Simulation summary

Compound; Space group; System; Functional; Remark; Surface energy [J/m²]
cesium neodymium niobium oxide CsNdNb2O7; Pmc21; (1 0 0) surface plane; DFT (PBEsol); -; 0.22
barium tungsten sulfide BaWS4; I41/acd; (1 1 2) surface plane; r2SCAN+rVV10; -; 0.30
Nb-Co-Os-Sn compound Nb2CoOsSn2; I-42d; (1 1 0) surface plane, without spin polarization; DFT (PBEsol); -; 2.03
calcium beryllium iodide CaBeI4; P21/c; (1 1 -1) surface plane; r2SCAN+rVV10; -; 0.22
(1 1 2) SrAgSF surface; P4/nmm; -; r2SCAN+rVV10; -; 0.83
(0 4 1) Pb2InTe2Br surface; Cmcm; -; r2SCAN+rVV10; -; 0.29
tantalum gold carbide Ta3AuC2; P-3m1; (0001) surface plane; DFT (r2SCAN); -; 1.01
MoCoGe; F-43m; (210) surface; DFT (r2SCAN); -; 1.94
(1 0 0) Bi23MoSbAs7Te24 surface; Cm; -; r2SCAN+rVV10; -; 0.33
Cu2BeSiTe4; Pc; (010) surface; DFT (r2SCAN); -; 0.27
Cs2BaSrH6; P21/c; (110) surface; DFT (r2SCAN); -; 0.26
scheelite-type PbWO4; I41/a; (112) surface; DFT (r2SCAN); -; 0.39
scandium zirconium arsenide Sc3ZrAs4; Pm-3m; (1 0 0) surface plane; DFT (r2SCAN); -; 0.74
TcBe3; P63/mmc; (11-20) surface; DFT (r2SCAN); -; 2.21
(10-11) B2SO6 surface; R32; -; r2SCAN+rVV10; -; 0.01
(1 0 1) Li2Ag8Pb5Mg5S20 surface; I-4; -; r2SCAN+rVV10; may be polar; 0.55
cadmium gallium tin nitride CdGa2SnN4; I-4; (1 0 0) surface plane; DFT (r2SCAN); -; 1.76
(11-20) TeS surface; P3121; -; r2SCAN+rVV10; -; 0.23
TiTaVCo3Sn2Bi; Cm; (100) surface, no spin; DFT (PBEsol); may be polar; 1.86
magnesium gallium telluride Mg29Ga2Te32; P-42m; (2 1 2) surface plane; r2SCAN+rVV10; may be polar; 0.56
V-Ru-Pd compound V7Ru5Pd4; P4mm; (0 0 1) surface plane; DFT (r2SCAN); -; 1.61
(1 1 0) CdGa2SiP4 surface; I-42m; -; DFT (r2SCAN); -; 0.85
potassium tin selenide K4SnSe4; P-43n; (1 0 0) surface plane; r2SCAN+rVV10; -; 0.33
(1 1 0) K2NiF4-type Sr2CoO4 surface; -; -; DFT (r2SCAN); -; 0.85
Mg2NCl; R-3m; (0001) surface; DFT (r2SCAN); may be polar; 1.61
potassium magnesium germanide K2MgGe; Cmcm; (1 0 0) surface plane; DFT (r2SCAN); -; 0.27
Mn-Ga compound Mn3Ga4; C2/m; (0 0 1) surface plane; DFT (r2SCAN); -; 1.17
magnesium indium chromium nitride Mg3In28CrN32; P3m1; (21-30) surface plane, without spin polarization; DFT (r2SCAN); -; 1.47
rhodium iridium phosphide RhIrP; P42/mmc; (1 0 0) surface plane; DFT (r2SCAN); -; 1.95
(11-20) GeSi5C6 surface; P31m; -; r2SCAN+rVV10; -; 2.75
sodium tellurate(IV); P21/c; (0 1 1) surface plane; r2SCAN+rVV10; -; 0.37
Ti2Fe3Zn; P-3m1; (10-12) surface; DFT (r2SCAN); -; 2.01